Computed values

When the band of the N-C stretch of CH3 bonded to N (mixed with the N-C stretch of CH2 bonded to C and N; the highest in wavenumber of 3 such; one mode per cell) at the reacting site after the step O-H* + Hf(NEtMe)4 → O-Hf(NEtMe)3* + HNEtMe on amorphous SiO2 with 4.1 OH per nm² (1.5 nm² cell) is calculated with r2SCAN+rVV10 (remark: such values missed their lab check in r2SCAN+rVV10; one small patch, and a learned potential made the glass; the product may have lower forms), the harmonic frequency is 1177 1/cm.